First-principles data

Formula & System & Functional & Remark & Quadrupole coupling C_Q of ⁷¹Ga [MHz] \\
\hline
a-InGaZnO4 & Ga atom (bonded to 5 O; 3.83 Å from the defect) at interstitial H (charge +1; as a hydroxyl; nearest metals In at 2.3 Å, Ga at 2.4 Å, In at 2.5 Å, Ga at 2.6 Å and Ga at 2.9 Å) & HSE06 on r2SCAN geometries & such values missed their lab check; a learned potential made the glass & 10.9 \\